- amorphous InGaZnO4, O atom (neighbours Ga at 1.92 Å (which has 4 O), Ga at 1.94 Å (4 O), Zn at 1.99 Å (5 O), In at 2.28 Å (6 O); 2.47 Å from the defect) at an O vacancy (charge +2; the missing O was bonded to 2 In and 1 Ga; nearest metals Ga at 2.4 Å, In at 2.5 Å, In at 2.5 Å, Ga at 3.0 Å and Zn at 3.1 Å): HSE06 ΔSCF on r2SCAN geometries (remark: not checked against measurements; a learned potential made the glass; without the cell's charged background, about 0.2 eV higher per unit of positive charge) O 1s core-level binding energy shift relative to the O average in the defect-free film 0.99 eV